First-principles data

ScAl (Pm3̄m), Ta dopant on an Al site, element-rich limits at μi = μi(pure element) or where a vacancy formation energy reaches zero, other compounds neglected by RPBE on r2SCAN geometries (remark: not checked against measurements) -> dissolution energy of Ta from bulk Ta (Sc-rich) -0.32 eV, dissolution energy of Ta from bulk Ta (Al-rich) 0.54 eV